First-principles data

Calculations on O-atom loss on electron ionization of gaseous SiOF2 (products: SiF2⁺ + O + 2 e⁻) with B2GP-PLYP-D3(BJ)//ωB97X-D3(BJ) (remark: not checked against measurements) yield a thermochemical threshold at 0 K of 15.87 eV.

With CCSD(T)//ωB97X-D3(BJ), we obtain for Br-atom loss on electron ionization of gaseous GaCl2Br (products: GaCl2⁺ + Br + 2 e⁻) (remark: not checked against measurements) a thermochemical threshold at 0 K of 11.70 eV.

Calculations on the dissociative attachment process e + SO(OH)2 → H⁻ + SO2(OH) in the gas phase (parent molecule: sulfurous acid) with ωB97M-V//ωB97X-D3(BJ) (remark: not checked against measurements) yield a thermochemical threshold at 0 K of 3.05 eV.

Calculations on the gas-phase DEA reaction SbH2Cl + e⁻ → SbH2⁻ + Cl with CCSD(T)//ωB97X-D3(BJ) (remark: not checked against measurements) yield a thermochemical threshold at 0 K of 1.84 eV.

Calculations on dissociative electron ionisation of an isolated ZrClBr molecule giving neutral ZrBr, Cl⁺ and 2 outgoing electrons with ωB97M-V//ωB97X-D3(BJ) (remark: not checked against measurements; a ground state's spin is unsure) yield a thermochemical threshold at 0 K of 18.34 eV.

Calculations on the gas-phase dissociative ionization e⁻ + iPrOH → iPr + OH⁺ + 2 e⁻ (parent molecule: isopropanol) with r2SCAN-D4//ωB97X-D3(BJ) yield a thermochemical threshold at 0 K of 16.70 eV.

Calculations on H-atom loss on electron ionization of gaseous P(O)H (products: PO⁺ + H + 2 e⁻) with B2GP-PLYP-D3(BJ)//ωB97X-D3(BJ) (remark: not checked against measurements) yield a thermochemical threshold at 0 K of 11.06 eV.

Calculations on dissociative electron ionisation of an isolated CCl2 molecule giving neutral CCl, Cl⁺ and 2 outgoing electrons with r2SCAN-D4//ωB97X-D3(BJ) yield a thermochemical threshold at 0 K of 16.38 eV.

Calculations on gas-phase dissociative attachment (e + MoF(NH2) → NH2 + MoF⁻) with B2GP-PLYP-D3(BJ)//ωB97X-D3(BJ) (remark: not checked against measurements; a ground state's spin is unsure) yield a thermochemical threshold at 0 K of 2.76 eV.

With PBE0-D3(BJ)//ωB97X-D3(BJ), we obtain for the gas-phase dissociative ionization e⁻ + VEtCl3 → VCl3 + C2H5⁺ + 2 e⁻ (remark: not checked against measurements) a thermochemical threshold at 0 K of 9.80 eV.

Calculations on the gas-phase dissociative ionization e⁻ + SiI3 → SiI2⁺ + I + 2 e⁻ with CCSD(T)//ωB97X-D3(BJ) (remark: not checked against measurements) yield a thermochemical threshold at 0 K of 10.14 eV.

With PBE0-D3(BJ)//ωB97X-D3(BJ), we obtain for the gas-phase dissociative ionization e⁻ + Ni(CO)2(thf) → Ni(CO)(thf) + CO⁺ + 2 e⁻ (thf: tetrahydrofuran) (remark: not checked against measurements) a thermochemical threshold at 0 K of 15.35 eV.

Calculations on the dissociative (e,2e) ionization of gas-phase C4H2 to CH⁺ and neutral CHCC (parent molecule: butadiyne) with PBE0-D3(BJ)//ωB97X-D3(BJ) yield a thermochemical threshold at 0 K of 19.84 eV.

With ωB97M-V//ωB97X-D3(BJ), we obtain for the gas-phase ion-pair formation e⁻ + In(EtCp)Me → InMe⁺ + EtCp⁻ + e⁻ (remark: not checked against measurements) a thermochemical threshold at 0 K of 6.83 eV.

Calculations on the dissociative attachment process e + SiH2FBr → H⁻ + SiHFBr in the gas phase with PBE0-D3(BJ)//ωB97X-D3(BJ) (remark: not checked against measurements) yield a thermochemical threshold at 0 K of 3.14 eV.

With B2GP-PLYP-D3(BJ)//ωB97X-D3(BJ), we obtain for the dissociative attachment process e + SnHI3 → I⁻ + SnHI2 in the gas phase (remark: not checked against measurements) a thermochemical threshold at 0 K of -0.41 eV.

With r2SCAN-D4//ωB97X-D3(BJ), we obtain for the gas-phase ion-pair formation e⁻ + SbHMe → SbMe⁺ + H⁻ + e⁻ (remark: not checked against measurements) a thermochemical threshold at 0 K of 9.99 eV.

With PBE0-D3(BJ)//ωB97X-D3(BJ), we obtain for the gas-phase dissociative electron attachment e⁻ + NH2I → NH2 + I⁻ (remark: not checked against measurements) a thermochemical threshold at 0 K of -1.17 eV.

Calculations on the gas-phase dissociative electron attachment e⁻ + ZnHF → ZnF + H⁻ with r2SCAN-D4//ωB97X-D3(BJ) (remark: not checked against measurements) yield a thermochemical threshold at 0 K of 2.73 eV.

With PBE0-D3(BJ)//ωB97X-D3(BJ), we obtain for O-atom loss on electron ionization of gaseous CrO(OH) (products: Cr(OH)⁺ + O + 2 e⁻) (remark: not checked against measurements) a thermochemical threshold at 0 K of 12.70 eV.

With B2GP-PLYP-D3(BJ)//ωB97X-D3(BJ), we obtain for the gas-phase dissociative ionization e⁻ + Al(vinyl)Cl → AlCl + C2H3⁺ + 2 e⁻ (remark: not checked against measurements) a thermochemical threshold at 0 K of 10.41 eV.

Calculations on the reaction HfCl2(OH)2(g) + e⁻ → HfCl2(OH)⁺(g) + OH⁻(g) + e⁻ with r2SCAN-D4//ωB97X-D3(BJ) (remark: not checked against measurements) yield a thermochemical threshold at 0 K of 11.37 eV.

With ωB97M-V//ωB97X-D3(BJ), we obtain for Cl-atom loss on electron ionization of gaseous TaF3Cl2 (products: TaF3Cl⁺ + Cl + 2 e⁻) (remark: not checked against measurements) a thermochemical threshold at 0 K of 11.66 eV.

Calculations on the gas-phase DEA reaction TiF4(C2H4) + e⁻ → TiF3(C2H4)⁻ + F with ωB97M-V//ωB97X-D3(BJ) (remark: not checked against measurements) yield a thermochemical threshold at 0 K of 3.29 eV.

With ωB97M-V//ωB97X-D3(BJ), we obtain for the gas-phase dissociative ionization e⁻ + VCl3(OEt) → VCl3 + OEt⁺ (rearranged) + 2 e⁻ (remark: not checked against measurements) a thermochemical threshold at 0 K of 9.36 eV.

Calculations on the gas-phase dissociative electron attachment e⁻ + GeMe3F → GeMe2F + CH3⁻ with r2SCAN-D4//ωB97X-D3(BJ) (remark: not checked against measurements) yield a thermochemical threshold at 0 K of 3.33 eV.

With B2GP-PLYP-D3(BJ)//ωB97X-D3(BJ), we obtain for the gas-phase ion-pair formation e⁻ + SiEtCl3 → SiCl3⁻ + C2H5⁺ + e⁻ (remark: not checked against measurements) a thermochemical threshold at 0 K of 9.05 eV.

With B2GP-PLYP-D3(BJ)//ωB97X-D3(BJ), we obtain for the gas-phase dissociative electron attachment e⁻ + GaMe2(OSiMe3) → GaMe2⁻ + OSiMe3 (remark: not checked against measurements) a thermochemical threshold at 0 K of 4.05 eV.

With ωB97M-V//ωB97X-D3(BJ), we obtain for the gas-phase dissociative ionization e⁻ + MoMeF → MoMe + F⁺ + 2 e⁻ (remark: not checked against measurements) a thermochemical threshold at 0 K of 22.66 eV.

With B2GP-PLYP-D3(BJ)//ωB97X-D3(BJ), we obtain for the gas-phase dissociative electron attachment e⁻ + SiH2(iPr) → SiH(iPr) + H⁻ (remark: not checked against measurements) a thermochemical threshold at 0 K of 2.38 eV.

Calculations on the gas-phase dissociative ionization e⁻ + HfCp2(NH2) → HfCp(NH2) + Cp⁺ + 2 e⁻ with r2SCAN-D4//ωB97X-D3(BJ) (remark: not checked against measurements) yield a thermochemical threshold at 0 K of 12.86 eV.

With r2SCAN-D4//ωB97X-D3(BJ), we obtain for the gas-phase DEA reaction SeCl(NH2) + e⁻ → Se(NH2)⁻ + Cl (remark: not checked against measurements) a thermochemical threshold at 0 K of 1.33 eV.